Li$_4$AgBr$_5$ [#156] was studied in r²SCAN+rVV10, where its electron density of states mass equals 0.62 m_e, its effective density of conduction states at 300 K equals 1.2e+19 per cm³, its distance to the next conduction band equals 0.60 eV, its hole mass equals 2.3 m_e, its hole density of states mass equals 2.4 m_e and its effective density of valence states at 300 K equals 9.3e+19 per cm³.

ilmenite-type cobalt titanate was studied in r²SCAN+U, where its electron density of states mass equals 10 m_e, its effective density of conduction states at 300 K equals 8.5e+20 per cm³, its distance to the next conduction band of its spin equals 0.01 eV, its hole mass equals 12 m_e, its hole density of states mass equals 16 m_e and its effective density of valence states at 300 K equals 1.7e+21 per cm³.

Within r²SCAN, RbIrCdH$_6$ [#149] is found to have an electron density of states mass of 1.7 m_e, an effective density of conduction states at 300 K of 5.8e+19 per cm³, a distance to the next conduction band of 1.61 eV, a hole mass of 2.0 m_e, a hole density of states mass of 2.7 m_e and an effective density of valence states at 300 K of 1.1e+20 per cm³.

Within r²SCAN+rVV10, Ba2Rb3S6U [No. 12] is found to have an electron density of states mass of 5.5 m_e, an effective density of conduction states at 300 K of 3.3e+20 per cm³, a distance to the next conduction band of its spin of 0.00 eV, a distance to the conduction bottom of the other spin of 0.48 eV, a hole density of states mass of 19 m_e and an effective density of valence states at 300 K of 2.2e+21 per cm³.

Within r²SCAN, wurtz-stannite Cu$_2$FeSiS$_4$ is found to have an electron density of states mass of 19 m_e, an effective density of conduction states at 300 K of 2.1e+21 per cm³, a distance to the next conduction band of its spin of 0.00 eV, a hole mass of 7.1 m_e, a hole density of states mass of 10 m_e and an effective density of valence states at 300 K of 8.3e+20 per cm³.

CdGe(PO$_4$)$_2$ [#12] was studied in r²SCAN, where its electron density of states mass equals 0.43 m_e, its effective density of conduction states at 300 K equals 7e+18 per cm³, its distance to the next conduction band equals 2.72 eV, its hole mass equals 1.6 m_e, its hole density of states mass equals 1.9 m_e and its effective density of valence states at 300 K equals 6.6e+19 per cm³.

Within r²SCAN, Ca$_2$BN$_2$Cl [#166] is found to have an electron density of states mass of 0.46 m_e, an effective density of conduction states at 300 K of 7.9e+18 per cm³, a distance to the next conduction band of 1.36 eV, a hole mass of 6.3 m_e, a hole density of states mass of 15 m_e and an effective density of valence states at 300 K of 1.4e+21 per cm³.

HS$_2$IO$_8$ [#14] was studied in r²SCAN+rVV10, where its electron density of states mass equals 8.4 m_e, its effective density of conduction states at 300 K equals 6.1e+20 per cm³, its distance to the next conduction band equals 0.00 eV, its hole mass equals 5.0 m_e, its hole density of states mass equals 6.4 m_e and its effective density of valence states at 300 K equals 4.1e+20 per cm³.

Within r²SCAN, Eu2Si2O7 [Pnma] is found to have an electron density of states mass of 15 m_e, an effective density of conduction states at 300 K of 1.5e+21 per cm³, a distance to the next conduction band of its spin of 0.00 eV, a distance to the conduction bottom of the other spin of 3.85 eV, a hole mass of 2.8 m_e and a hole density of states mass of 2.8 m_e.

Within r²SCAN, RbMgRhF$_6$ [#74] is found to have an electron density of states mass of 6.4 m_e, an effective density of conduction states at 300 K of 4.1e+20 per cm³, a distance to the next conduction band of 0.82 eV, a hole mass of 5.6 m_e, a hole density of states mass of 8.3 m_e and an effective density of valence states at 300 K of 5.9e+20 per cm³.

CaZnF$_4$ [#36] was studied in r²SCAN, where its electron density of states mass equals 0.58 m_e, its effective density of conduction states at 300 K equals 1.1e+19 per cm³, its distance to the next conduction band equals 2.63 eV, its hole mass equals 3.3 m_e, its hole density of states mass equals 11 m_e and its effective density of valence states at 300 K equals 9.1e+20 per cm³.

Within r²SCAN+U, Li$_3$V$_2$O$_2$(PO$_4$)$_2$ [#2] is found to have an electron density of states mass of 3.6 m_e, an effective density of conduction states at 300 K of 1.7e+20 per cm³, a distance to the next conduction band of its spin of 0.06 eV, a distance to the conduction bottom of the other spin of 1.06 eV, a hole mass of 1.7 m_e and a hole density of states mass of 3.5 m_e.

Within r²SCAN, LiBa$_3$RuO$_6$ [#167] is found to have an electron density of states mass of 16 m_e, an effective density of conduction states at 300 K of 1.6e+21 per cm³, a distance to the next conduction band of its spin of 0.00 eV, a hole mass of 16 m_e, a hole density of states mass of 18 m_e and an effective density of valence states at 300 K of 1.9e+21 per cm³.

C28H22Ag2Cl2O8 [P-1] was studied in r²SCAN+rVV10, where its electron density of states mass equals 6.6 m_e, its effective density of conduction states at 300 K equals 4.3e+20 per cm³, its distance to the next conduction band equals 0.88 eV, its hole mass equals 6.4 m_e, its hole density of states mass equals 5.0 m_e and its effective density of valence states at 300 K equals 2.8e+20 per cm³.

Within r²SCAN+rVV10, CsSeS [#2] is found to have an electron density of states mass of 3.0 m_e, an effective density of conduction states at 300 K of 1.3e+20 per cm³, a distance to the next conduction band of 1.11 eV, a hole mass of 2.0 m_e, a hole density of states mass of 3.1 m_e and an effective density of valence states at 300 K of 1.4e+20 per cm³.

Within r²SCAN+rVV10, Na$_2$HgSe$_2$ [#139] is found to have an electron density of states mass of 0.35 m_e, an effective density of conduction states at 300 K of 5.1e+18 per cm³, a distance to the next conduction band of 3.25 eV, a hole mass of 1.0 m_e, a hole density of states mass of 5.0 m_e and an effective density of valence states at 300 K of 2.8e+20 per cm³.

Within r²SCAN, Na2SrThO4 [P2/m] is found to have an electron density of states mass of 0.49 m_e, an effective density of conduction states at 300 K of 8.6e+18 per cm³, a distance to the next conduction band of 0.78 eV, a hole mass of 3.4 m_e, a hole density of states mass of 4.2 m_e and an effective density of valence states at 300 K of 2.2e+20 per cm³.

Mg$_4$NiO$_4$(OH)$_2$ [#164] was studied in r²SCAN+U+rVV10, where its electron density of states mass equals 6.8 m_e, its effective density of conduction states at 300 K equals 4.4e+20 per cm³, its distance to the next conduction band of its spin equals 0.10 eV, its distance to the conduction bottom of the other spin equals 0.14 eV, its hole mass equals 2.7 m_e and its hole density of states mass equals 3.0 m_e.

Within r²SCAN+rVV10, RbAu$_4$TlP$_2$ [#82] is found to have an electron density of states mass of 1.6 m_e, an effective density of conduction states at 300 K of 4.9e+19 per cm³, a distance to the next conduction band of 0.68 eV, a hole mass of 1.2 m_e, a hole density of states mass of 4.5 m_e and an effective density of valence states at 300 K of 2.4e+20 per cm³.

FrLi$_2$Bi [#59] was studied in r²SCAN+rVV10, where its electron density of states mass equals 0.13 m_e, its effective density of conduction states at 300 K equals 1.2e+18 per cm³, its distance to the next conduction band equals 0.91 eV, its hole mass equals 0.40 m_e, its hole density of states mass equals 1.3 m_e and its effective density of valence states at 300 K equals 3.6e+19 per cm³.

C$_{15}$H$_{12}$Cl$_2$O$_2$ [#2] was studied in r²SCAN+rVV10, where its electron density of states mass equals 10 m_e, its effective density of conduction states at 300 K equals 7.9e+20 per cm³, its distance to the next conduction band equals 0.04 eV, its hole mass equals 2.6 m_e, its hole density of states mass equals 3.5 m_e and its effective density of valence states at 300 K equals 1.7e+20 per cm³.

Within r²SCAN, LaB$_2$O$_4$F [#61] is found to have an electron density of states mass of 28 m_e, an effective density of conduction states at 300 K of 3.8e+21 per cm³, a distance to the next conduction band of 0.00 eV, a hole mass of 4.1 m_e, a hole density of states mass of 5.1 m_e and an effective density of valence states at 300 K of 2.9e+20 per cm³.

RaMnP2O7 [P-1] was studied in r²SCAN+U, where its electron density of states mass equals 0.50 m_e, its effective density of conduction states at 300 K equals 8.8e+18 per cm³, its distance to the next conduction band of its spin equals 0.69 eV, its hole density of states mass equals 19 m_e, its effective density of valence states at 300 K equals 2.1e+21 per cm³ and its distance to the next valence band of its spin equals 0.00 eV.

Within r²SCAN, Na$_2$MnUN$_4$ [#10] is found to have an electron density of states mass of 7.3 m_e, an effective density of conduction states at 300 K of 5e+20 per cm³, a distance to the next conduction band of its spin of 0.36 eV, a hole mass of 1.4 m_e, a hole density of states mass of 1.7 m_e and an effective density of valence states at 300 K of 5.4e+19 per cm³.